Calculated properties

[r2SCAN] Au2Bi (space group Fd-3m): plasma frequency = 4.46 eV, rms Fermi velocity = 8.78 ×10⁵ m/s, resistivity times mean free path = 22.8 ×10⁻¹⁶ Ω m²
[r2SCAN+rVV10] In2Se3 (space group I41/amd): hole mass (in the ab plane) = 0.83 m_e, hole mass (along c) = 28 m_e
[r2SCAN+U] LaBi3Ni4O12 (space group P1): hole mass (at 24° from [01−1]) = 6.2 m_e, hole mass (at 10° from [1−1−1]) = 7.2 m_e, hole mass (at 23° from the normal to the bc plane) = 11 m_e
[r2SCAN+U] perovskite MnRbF3: field gradient Vzz (Rb) = 0.00 ×10²¹ V/m², field gradient Vzz (Mn) = 0.00 ×10²¹ V/m², field gradient Vzz (F) = 6.41 ×10²¹ V/m², field gradient's asymmetry (F) = 0.00
[r2SCAN] tetragonal Pt7MgSi2 (space group I4/mmm, #139): mean Bader basin volume (Mg) = 5.1 Å³, mean Bader basin volume (Pt) = 19.2 Å³, mean Bader basin volume (Si) = 7.2 Å³
[r2SCAN+rVV10] monoclinic BiHgSb (space group C2/m, #12): mean Bader basin volume (Hg) = 28.9 Å³, mean Bader basin volume (Bi) = 29.9 Å³, mean Bader basin volume (Sb) = 31.9 Å³
[r2SCAN] cubic MnK3H6 (space group Fm-3m, #225): electron density of states mass = 2.9 m_e, effective density of conduction states at 300 K = 1.2e+20 per cm³, distance to the next conduction band of its spin = 0.00 eV, hole mass = 11 m_e, hole density of states mass = 10 m_e, effective density of valence states at 300 K = 8.3e+20 per cm³
[r2SCAN+rVV10] monoclinic LuNa3At6 (space group C2, #5): mean Bader charge (Na) = 0.85 e, mean Bader charge (Lu) = 1.87 e, mean Bader charge (At) = -0.74 e